Computed values

- In8Ga3 (C2/m): r2SCAN nearest neighbours (Ga–Ga) 2.61 Å, nearest neighbours (In–Ga) 2.81 Å
- ZnPd3O6 (Cmmm): r2SCAN gap slope with pressure 3.0 meV/GPa, calculated gap slope with log volume -0.60 eV, calculated least direct gap slope with log volume -0.27 eV, hydrostatic bulk modulus 202 GPa
- rhombohedral Y3La4CaSe8 (R-3m): r2SCAN+rVV10 interband ε2 (0.5 eV) 28, interband ε2 (0.75 eV) 6.9, interband ε2 (1 eV) 3.1, interband ε2 (1.25 eV) 2.1, interband ε2 (1.5 eV) 1.7, interband ε2 (2 eV) 3.0
- monoclinic CeSbOS2 (P21/m): r2SCAN+rVV10 energy of formation -1.92 eV per atom